Computed values

Ba$_{2}$CuPd$_{3}$Zn$_{4}$ (C222, orthorhombic) by OFR2 (remark: doubtful: it includes the strain energy of another functional's geometry) -> formation energy -0.39 eV per atom
Y$_{2}$FeO$_{4}$ (I4/mmm, tetragonal) by r²SCAN (remark: doubtful) -> formation energy -2.90 eV per atom
LaScRh$_{2}$Te$_{2}$ (P-4m2, tetragonal) by SCAN+rVV10 -> formation energy -1.20 eV per atom
SnGe$_{3}$O$_{4}$ (R-3m, rhombohedral) by HSE06 (remark: doubtful: it includes the strain energy of another functional's geometry) -> formation energy -0.80 eV per atom